When a neutral N vacancy (site 1 of 5) in Hf4Ti2CN5 (space group P3m1) (48-atom cell, from the pure elements) is calculated with mBEEF (remark: doubtful: it includes the strain energy of another functional's geometry), the E_form is 2.96 eV. We ran DFT-PBEsol on a neutral Li interstitial in TaNbO5 (space group Pm) (28-atom cell, from the pure elements) and found that its E_form is -1.85 eV. We ran DFT-r2SCAN on a neutral Ca vacancy in Ca2NH (space group Fd-3m) (32-atom cell, from the pure elements) and found that its E_form is 4.90 eV. When the point defect V_{O}⁰ in W₄SrO₁₂ (space group Im3̄m, cubic) (34-atom cell, from the pure elements) is calculated with DFT-r2SCAN, the E_form is 5.87 eV.